MACE-MPA-0 (machine-learned potential) run on Al2Ga4PSb5 [P3m1, trigonal] finished: lowest optical-branch frequency at the BZ center (negative for an imaginary mode) = 30.38 1/cm
DFT-HSE06 run on ScHfRuNi [F-43m] finished: lowest optical-branch frequency at the BZ center (negative for an imaginary mode) = 145.6 1/cm
DFT-PBEsol run on Ga7As6Bi [I-4m2, tetragonal] finished: lowest optical-branch frequency at the BZ center (negative for an imaginary mode) = 28.30 1/cm, lattice thermal conductivity at 300 K, averaged over x, y and z = 10.81 W/(m·K), lattice contribution to the thermal conductivity normal to the c axis at 300 K = 13.62 W/(m·K), κ_l,avg (300 K, no isotope scattering) = 10.94 W/(m·K)
DFT-r2SCAN run on ScYRb2Se4 [P2/m, monoclinic], +2.4% uniaxial strain along [001], other dimensions held finished: lowest optical-branch frequency at the BZ center (negative for an imaginary mode) = 58.21 1/cm, one-third of the trace of the high-frequency dielectric tensor = 5.243, zero-frequency electronic refractive index (directional average) = 2.290
PET-MAD-S 1.6 (machine-learned potential) run on RbCsTeF6 [P3, trigonal] finished: lowest optical-branch frequency at the BZ center (negative for an imaginary mode) = 48.43 1/cm
DFT-r2SCAN run on Pb2Hg2MgS5 [Imm2, orthorhombic] finished: lowest optical-branch frequency at the BZ center (negative for an imaginary mode) = -48.08 1/cm
r2SCAN+D3(BJ) run on skippenite (Bi2Se2Te) [R-3m, rhombohedral] finished: lowest optical-branch frequency at the BZ center (negative for an imaginary mode) = 41.97 1/cm
MACE-MPA-0 (machine-learned potential) run on LaNi4Zn [Cmmm], on the lattice of LaPd4Zn finished: lowest optical-branch frequency at the BZ center (negative for an imaginary mode) = -43.23 1/cm
r2SCAN+D3(BJ) run on Sn3SeS5 [P3m1, trigonal], +1.5% biaxial strain in the (0001) plane, other dimensions held finished: lowest optical-branch frequency at the BZ center (negative for an imaginary mode) = 20.23 1/cm
DFT-HSE06 run on ordered Ge0.5Si2.5C [Pmm2, orthorhombic], +2.4% uniaxial strain along [100] finished: lowest optical-branch frequency at the BZ center (negative for an imaginary mode) = 107.2 1/cm
DFT-PBEsol run on ZnIrTaMg [F-43m, cubic] finished: lowest optical-branch frequency at the BZ center (negative for an imaginary mode) = 112.8 1/cm
DFT-r2SCAN run on RuRhPtAl3 [Amm2], -1.5% biaxial strain in the (001) plane finished: lowest optical-branch frequency at the BZ center (negative for an imaginary mode) = 114.4 1/cm
PET-OMat-S (machine-learned potential) run on Ti5Si [R32, rhombohedral] finished: lowest optical-branch frequency at the BZ center (negative for an imaginary mode) = 136.7 1/cm
DFT-r2SCAN run on BaAsBS4 [C2/m, monoclinic] finished: lowest optical-branch frequency at the BZ center (negative for an imaginary mode) = 32.30 1/cm, one-third of the trace of the high-frequency dielectric tensor = 4.872, zero-frequency electronic refractive index (directional average) = 2.207
rVV10 run on Zr2Hf2S3Se5 [P3m1, trigonal], +1.5% biaxial strain in the (0001) plane finished: lowest optical-branch frequency at the BZ center (negative for an imaginary mode) = 15.46 1/cm
DFT-r2SCAN run on CoMo2Ti [Imm2, orthorhombic] finished: lowest optical-branch frequency at the BZ center (negative for an imaginary mode) = 164.8 1/cm